Q: What does LAK on r2SCAN geometries give for an In atom (neighbours O at 2.04, 2.07, 2.11, 2.15 and 2.20 Å; nearest metal Ga at 3.19 Å; 4.93 Å from the defect) at an O vacancy holding one H (charge 0; as H on metal; the missing O was bonded to 2 Ga and 1 Zn; nearest metals Zn at 1.8 Å, Ga at 1.9 Å, Ga at 1.9 Å, Zn at 3.2 Å and In at 3.3 Å) in amorphous InGaZnO4 (remark: a learned potential made the glass; it may ionize in a larger cell; this form is never the stable one in HSE06)?
A: The site-projected s spin magnetisation (PAW sphere) is 0.003 electrons, the p-orbital spin population in the atom's PAW sphere is 0.002 electrons and the d-orbital spin population in the atom's PAW sphere is 0.001 electrons.